First-principles data

crystal & space group & system & method & remark & result \\
\hline
one Ir atom on free-standing monolayer 1H-MoTe2 with one Te vacancy in the upper face & - & at the transition state for passing through & r2SCAN+rVV10 & - & deformation energy of the sheet 1.82 eV \\
H interstitial in amorphous In-Ga-O (In:Ga = 3:1) & - & charge -1, hydroxyl O bonded to In at 2.12, 2.23 and 2.25 Å, next O at 1.92 Å from H & r2SCAN meta-GGA & a learned potential made the glass; this method's wavenumbers just missed their lab check & harmonic O-H stretch wavenumber 3359 cm-1; O-H bond length 0.984 Å; Bader charge of H 0.60 e \\
thermal atomic layer deposition of ruthenium from Ru(acac)2(CO)$_{2}$ and CH$_{3}$CH$_{2}$OH on the Ru(0001) surface & - & doses: 10 Pa for 2 s then 100 Pa for 10 s, with 5 s purges, acac: acetylacetonate & a mean-field microkinetic model on rev-vdW-DF2 (worse than guessing on published processes) & this model missed its lab check; the model has no sink for the precursor's carbon, so any that stays limits growth; no growth of Ru, with solid C favoured; that may be false, as this functional puts deposition too far uphill & net Ru growth per cycle (100 °C) 0.00 atoms/nm²; net Ru growth per cycle (200 °C) 0.00 atoms/nm²; net Ru growth per cycle (300 °C) 0.00 atoms/nm²; net Ru growth per cycle (400 °C) 0.00 atoms/nm² \\
cubic boron nitride & F$\bar{4}$3m & iron interstitial, 1×10²⁰ cm⁻³ of defects in the +2 charge state, neglecting phonon-carrier scattering & HSE06 (partly with r2SCAN force constants) + T-matrix and Boltzmann transport & the same calculation in r2SCAN missed its lab check on dopants that give free carriers; the defect's scattering is probably a little low; from a small supercell, whose images affect the defect strongly; rough, as a distortion around the defect is nearly unstable & reduction of the lattice thermal conductivity at 300 K 77 %; added thermal resistivity at 300 K 3.8 m K/kW \\
hydroxylated monoclinic ZrO$_{2}$($\bar{1}$11) with 4.5 bridging OH nm⁻² & - & MoO2Cl2 adsorbed on a full inhibitor layer of ethanol (bound by EtOH + OH* → C2H5O* + H2O; 4.5 per nm²), 1.33 nm² surface unit cell, gas-phase pressure of 10 Pa & transition-state theory on r2SCAN+rVV10 & not checked against measurements; with estimated vibrations & log10 of the equilibrium fractional coverage by the intact molecule, ignoring reactions (400 °C) -0.4 \\
CsCl-type ruthenium monoaluminide & - & chromium replacing ruthenium & DFT (PBEsol) & not checked against measurements & isotropic principal value of the elastic dipole (positive if it expands the crystal) 1.4 eV \\
monoclinic hafnium zirconate & P2$_{1}$ & cerium replacing zirconium, alloy with ordered site occupancies & HSE06 hybrid DFT & this charge state isn't settled & distance from the Ce atom to its nearest neighbour, O (charge -2) 2.20 Å; displacement of the Ce atom from the lattice site (charge -2) 0.22 Å \\
polar orthorhombic (Pca21) Hf$_{0.25}$Zr$_{0.75}$O$_{2}$ with Ge on 3.12% of the cation sites & - & mechanically free, single Zr$_{24}$Hf$_{7}$GeO$_{64}$ SQS, monodomain, long axis as 1, polarization as 3, sign of P taken from the fluorite reference & r2SCAN meta-GGA & not checked against measurements & piezoelectric constant d33 -1.9 pm/V; piezoelectric constant d31 -5.3 pm/V; piezoelectric constant d32 -2.4 pm/V; piezoelectric constant d15 -5.2 pm/V; piezoelectric constant d24 9.6 pm/V; piezoelectric constant d33,f of a clamped film (along c) -3.99 pm/V \\
amorphous oxide with a metal composition of In:Ga:Zn = 5:1:3 & - & Zn atom (bonded to 4 O at 1.94 to 2.03 Å), undefected host, quenched structure no. 3 & HSE06 on r2SCAN geometries & such values missed their lab check; a learned potential made the glass & quadrupole coupling C_Q of ⁶⁷Zn 21.4 MHz \\
reaction Rh(Me-amd)(CO)2(g) + 2 SiH2I2(g) → RhSi(s) + SiI4(g) + CH3CHNCH3(g) + HCN(g) + 2 CO(g) + 5/2 H2(g) & - & Me-amd: N,N'-dimethylacetamidinate & CCSD(T) with measured sublimation enthalpies and rev-vdW-DF2's formation energy of the solid & - & reaction enthalpy at 298 K -0.13 eV \\
clean, distorted cubic TaN(100) surface & - & C atom (in C5H7O; bonded to 2 C, and to Ta of the surface) of reacted acetylacetone (enol) (split into C5H7O (on Ta) and OH (on Ta)), θ = 0.65 nm⁻² & r2SCAN ΔSCF on r2SCAN+rVV10 geometries & not checked against measurements; the thin slab distorts; the surface is metastable, as it has a lower form; the slab is probably too thin, so it may be 0.4 eV off; other products may be lower & core-level C 1s binding-energy shift (relative to C bonded to O and 2 C in gaseous Hacac, 1.31, 1.38 and 1.49 Å from its heavy neighbours, after adding the adsorbate-free surface's work function) -6.89 eV; initial-state part of the C 1s shift (relative to C bonded to O and 2 C in gaseous Hacac, 1.31, 1.38 and 1.49 Å from its heavy neighbours, after adding the adsorbate-free surface's work function) -2.76 eV; final-state (screening) part of the C 1s shift (relative to C bonded to O and 2 C in gaseous Hacac, 1.31, 1.38 and 1.49 Å from its heavy neighbours, after adding the adsorbate-free surface's work function) -4.13 eV \\
gaseous InCl(NEt2) & - & name: chloro(diethylamido)indium & ωB97M-V//ωB97X-D3(BJ) & not checked against measurements; the ion is at best metastable & adiabatic ionization energy 6.91 eV \\
lithium- and titanium-codoped wurtzite GaN, with 4.17% and 8.33% of cation sites occupied, respectively & - & stress-free, Ga$_{42}$Ti$_{4}$Li$_{2}$N$_{48}$ SQS supercell, one configuration & DFT (PBEsol) & the same calculation in HSE06 missed its lab check & calculated band gap (counting any defect levels) 1.62 eV \\
sublimation 1/2 Cu2(C7H12N3)2(s) → CuC7H12N3(g) (C7H12N3 has SMILES C1CN=C2[N-]CCCN2C1) & - & molecular crystal, SG P21/c, 2 f.u./primitive cell & PBE0-D4//rev-vdW-DF2 & the same calculation in rev-vdW-DF2 missed its lab check on differences between like compounds & static sublimation energy (no vibrations) 297.6 kJ/mol; sublimation enthalpy at 298 K 291.2 kJ/mol \\
non-crystalline InGaZnO$_{4}$ formed by cooling at 3 kelvin per picosecond & - & O atom (bonded to 1 In, 1 Ga and 2 Zn; 3.71 Å from the defect) at an O vacancy holding one H (charge -1; as H on metal; the missing O was bonded to 1 In, 1 Ga and 2 Zn; nearest metals Zn at 1.6 Å, Zn at 1.9 Å, Ga at 2.2 Å, In at 2.6 Å and Ga at 3.0 Å) & HSE06 on r2SCAN geometries & such values missed their lab check; a learned potential made the glass; metals trap two of the electrons, and in HSE06 such forms are almost never as stable as charge +1 & quadrupole coupling C_Q of ¹⁷O -4.14 MHz \\
reaction TaF$_{5}$* + SiH$_{3}$* → TaF$_{4}$* + SiH$_{3}$F* on the Si-terminated TaSi$_{2}$(10$\bar{1}$2) surface & - & - & harmonic transition-state theory on rev-vdW-DF2 & this method missed its lab check on barriers; the saddle is only one stage's, and another may be higher; DFT didn't follow the whole path & log10 of the forward rate constant in s⁻¹ (200 °C, per site at unit coverages) 5.1; log10 of the forward rate constant in s⁻¹ (300 °C, per site at unit coverages) 6.2; log10 of the forward rate constant in s⁻¹ (400 °C, per site at unit coverages) 7.0; log10 of the backward rate constant in s⁻¹ (300 °C, per site at unit coverages) 3.9 \\
CO-precovered Ir(111) (3.9 CO per nm²) with adsorbed C$_{2}$H$_{4}$ & - & supercell area of 1.03 nm² & rev-vdW-DF2 & - & net Bader charge on the adsorbate -0.10 e; work function change on adsorption -0.26 eV; highest harmonic wavenumber of the adsorbate 3036 cm-1 \\
Sr-doped m-ZrO$_{2}$ (P21/c, 6.25% cation substitution, charge-compensating vacancies at 3.12% of O sites, dopants sequentially filling neighboring cation planes normal to the polar-phase b axis) & - & Zr$_{30}$Sr$_{2}$O$_{62}$ supercell, zero stress & r2SCAN+rVV10 & - & monoclinic angle 98.6 degrees; volume per cation site 35.39 Å³ \\
rutile-structured TiO$_{2}$ with 2 aluminum substituted for titanium and 1 missing oxygen atom per 8 formula units & - & lowest-energy configuration found, (101) film under +2% biaxial strain, space group P1, ideal rutile axes & DFT-LDA & the same calculation in PBEsol on the r2SCAN+rVV10 structure missed its lab check & optical permittivity along a 5.47; optical permittivity along b 5.51; optical permittivity along c 6.51 \\
otherwise H-terminated Si(110) & - & band of the Si-H stretch of SiH bonded to three Si (2 modes per cell) at the reacting site before the step PH3(g) → PH2* + H* (at two bonded surface atoms (bare Si and bare Si)), 1.3 nm² surface cell & r2SCAN+rVV10 & not checked against measurements; this method's intensities are noisy on Si and Ge, and weak ones by twofold or more & infrared intensity (per cell, field normal to the surface) 20 km/mol \\
uncovered (110) face of molybdenum & - & C atom (bonded to 3 H and C; one of 4 alike) of intact adsorbed SiH3(NiPr2), θ = 0.89 nm⁻² & RPBE ΔSCF on r2SCAN+rVV10 geometries & its lab check passed, but had no case like this; at best metastable, as a reacted form is lower & core-level C 1s binding energy (from the Fermi level, calibrated to one measured line) 285.01 eV \\
beta-carborundum & - & missing carbon atom complexed with the hydrogen interstitial, 3C polytype, charge 0, spin 1/2, about C2v symmetry, nucleus: C with 4 Si at 1.88 to 1.89 Å, 4.7 Å from the atom with the most spin, mean of 2 alike & PBEsol on HSE06 geometries & another electronic state than HSE06's & isotropic ¹³C hyperfine coupling a -0.22 MHz; axial ¹³C hyperfine coupling b (A∥ = a + 2b) 0.00 MHz; net spin on the atom (in its Voronoi cell) 0.002 electrons \\
polar orthorhombic (Pca21) ZrO$_{2}$ with Ce on 6.25% of the cation sites & - & (001) layer under equibiaxial strain of 0%, one Zr$_{30}$Ce$_{2}$O$_{64}$ special quasi-random cell, domain-wall-free polarization reversal through the tetragonal phase & r2SCAN+rVV10 & this method missed its lab check; real films switch at far lower fields & intrinsic coercive field from the path's steepest slope (forward) 8.8 MV/cm; intrinsic coercive field from the path's steepest slope (backward) 8.5 MV/cm \\
clean (110) facet of W & - & reaction Hf(NMe2)4 → C8H23HfN4* + H* (by C-H scission; Hf(NMe2)4 = tetrakis(dimethylamido)hafnium) at a full inhibitor layer of 2,2,6,6-tetramethyl-3,5-heptanedione (enol) (bound by Hthd → C11H19O2* + ½ H2; 1.3 per nm²), 1.48 nm² surface unit cell, gas-phase pressure of 10 Pa & transition-state theory on optB88-vdW//r2SCAN+rVV10 & not checked against measurements; with estimated vibrations & Arrhenius activation energy of the reaction from the adsorbed state (250 °C) 0.95 eV; log10 of the rate constant of the reaction from the adsorbed state in s⁻¹ (250 °C) -0.6; log10 of the reaction probability per collision (250 °C) -10.3 \\
a-SiO$_{2}$ with 4.1 surface OH sites per nm² & - & band of the rock of CH3 bonded to Si (mixed with the antisymmetric Si-C stretch of CH3 bonded to Si; the 3rd highest in wavenumber of 3 such; 3 modes per cell) at the reacting site after the step O-H* + SiMe3(OEt) → O-SiMe3* + EtOH, 1.5 nm² surface cell & DFT (PBEsol) & such values missed their lab check in r2SCAN+rVV10; one small patch, and a learned potential made the glass; the product may have lower forms & harmonic wavenumber (intensity-weighted mean) 669 cm-1 \\
gas-phase reaction PdCp(allyl) + NH3 → Pd(allyl)(NH2) + CpH & - & - & PBE0-D3(BJ) & not checked against measurements & reaction enthalpy at 298 K 131.4 kJ/mol; reaction entropy at 298 K and 1 bar 32 J/(mol K) \\
perovskite (SrTiO$_{3}$)_4 containing 1 substitutional Hf at Ti positions & - & (111) film clamped to the lattice of SrRuO3, space group P1, pseudocubic axes a ≤ b ≤ c, single domain at 0 K and fixed strain & DFT (PBEsol) & the same calculation in r2SCAN+rVV10 missed its lab check; for one orientation of the dopants; seems to include a switch that may be irreversible; the cell is polar, so this may be a frozen ferroelectric's response; omits the quantum motion that keeps real SrTiO3 non-polar & permittivity between fields of ±1 MV/cm (normal to the film) 157; polarization induced by 1 MV/cm (normal to the film, in the stiffer sense) 8.45 μC/cm²; energy density stored at 1 MV/cm (normal to the film, in the stiffer sense) 3.83 J/cm³ \\
B-diniobium pentoxide & C2/c & titanium replacing niobium & r2SCAN with HSE06 band edges & such peaks were too low in GaN; this method missed its lab check on levels & emission peak if radiative (electron capture at charge 0) 2.16 eV \\
gas-phase EI fragmentation pathway ClF$_{5}$ + e⁻ → ClF$_{4}$ + F⁺ + 2e⁻ & - & - & PBE0-D3(BJ)//ωB97X-D3(BJ) & not checked against measurements & thermochemical threshold energy at 0 K 19.05 eV \\
Al$_{0.75}$Sc$_{0.25}$N (wurtzite), Gd content 8.33% of cation sites & - & stress-free, Al$_{32}$Sc$_{12}$Gd$_{4}$N$_{48}$ SQS supercell, one configuration & r2SCAN+rVV10 & - & mean Born effective charge of Al (perpendicular to c) 2.64 e; mean Born effective charge of Al (along c) 2.74 e; mean Born effective charge of Gd (perpendicular to c) 3.18 e; mean Born effective charge of Gd (along c) 3.34 e; mean Born effective charge of Sc (perpendicular to c) 3.03 e; mean Born effective charge of Sc (along c) 3.30 e \\
pristine α-Al$_{2}$O$_{3}$(0001) & - & C atom (bonded to 3 H and C, and to Al of the surface) of intact adsorbed GaEt3, θ = 0.73 nm⁻² & PBEsol ΔSCF on r2SCAN+rVV10 geometries & not checked against measurements; at best metastable, as a reacted form is lower & core-level C 1s binding-energy shift (relative to C bonded to 3 H and C in gaseous GaEt3) 0.42 eV \\
β-Si3N4(0001) with 6.0 NH2 and 6.0 NH per nm² & - & band of the scissor of NH2 bonded to Si (one mode per cell) at the reacting site before the step N-H* + SiH2I2 → N-SiH2I* + HI, 1.5 nm² cell & DFT (PBEsol) & such values missed their lab check in r2SCAN+rVV10 & harmonic wavenumber 1442 cm-1 \\